Computed values

1. NiAl (Pm-3m), dissolved V, rich limits set by the pure elements or spontaneous vacancies, ignoring other compounds: r2SCAN meta-GGA (remark: this method missed its lab check; this route is in doubt) equilibrium Ea for Ni-vacancy-assisted diffusion from the ground-state site, Ni-rich 5.30 eV, activation energy for Ni-vacancy-mediated diffusion at equilibrium under Al-rich conditions, referenced to the most stable site 2.78 eV
2. Ni3Si (Pm-3m), Al solute, Δμi ≤ 0 and vacancy E_f ≥ 0 as the only bounds on the rich limits, no limits from other compounds: PBEsol on r2SCAN geometries (remark: the same calculation in r2SCAN missed its lab check; this route is in doubt) equilibrium Ea for Ni-vacancy-assisted diffusion from the ground-state site, Ni-rich 4.13 eV, activation energy for Ni-vacancy-mediated diffusion at equilibrium under Si-rich conditions, referenced to the most stable site 1.97 eV
3. NiSi2 (Fm-3m), Hf solute, Δμi ≤ 0 and vacancy E_f ≥ 0 as the only bounds on the rich limits, no limits from other compounds: optB86b-vdW on r2SCAN geometries (remark: the same calculation in r2SCAN missed its lab check; this route is in doubt) equilibrium Ea for Ni-vacancy-assisted diffusion from the ground-state site, Ni-rich 7.13 eV, activation energy for Ni-vacancy-mediated diffusion at equilibrium under Si-rich conditions, referenced to the most stable site 4.67 eV
4. Ni2Si (Pnma), Ag solute, Δμi ≤ 0 and vacancy E_f ≥ 0 as the only bounds on the rich limits, no limits from other compounds: PBEsol on r2SCAN geometries (remark: the same calculation in r2SCAN missed its lab check) equilibrium Ea for Ni-vacancy-assisted diffusion from the ground-state site, Ni-rich 3.57 eV, activation energy for Ni-vacancy-mediated diffusion at equilibrium under Si-rich conditions, referenced to the most stable site 1.40 eV
5. Ni2Al3 (P-3m1), La solute, Δμi ≤ 0 and vacancy E_f ≥ 0 as the only bounds on the rich limits, no limits from other compounds: PBEsol on r2SCAN geometries (remark: the same calculation in r2SCAN missed its lab check; this route is in doubt) equilibrium Ea for Ni-vacancy-assisted diffusion from the ground-state site, Ni-rich 5.56 eV, activation energy for Al-vacancy-mediated diffusion at equilibrium under Ni-rich conditions, referenced to the most stable site 1.84 eV, activation energy for Ni-vacancy-mediated diffusion at equilibrium under Al-rich conditions, referenced to the most stable site 2.45 eV, equilibrium Ea for Al-vacancy-assisted diffusion from the ground-state site, Al-rich 3.91 eV